Computed values

FeCaSi2O6 (space group C2/c) / PBEsol / μ_spin(Fe) 3.37 μB
L12-ordered PtFe3 / LAK / μ_spin(Fe) 3.25 μB / μ_spin(Pt) 0.45 μB; vs expt.: ordered moment = 2.7 μB (Cu3Au type, for Fe, 4.2 K, atomically ordered), ordered moment = 0.5 μB (Cu3Au type, for Pt, 4.2 K, atomically ordered)
L12 FeNi3 (space group Pm-3m) / LDA / μ_spin(Fe) 2.72 μB / μ_spin(Ni) 0.64 μB; vs expt.: ordered moment = 2.97 μB (Cu3Au type (L1_2), for Fe, 298 K, neutron diffraction and magnetization), ordered moment = 0.62 μB (Cu3Au type, for Ni, ordered state)
Fe2B2O5 (space group P-1) / LDA / μ_spin(Fe) 3.28 μB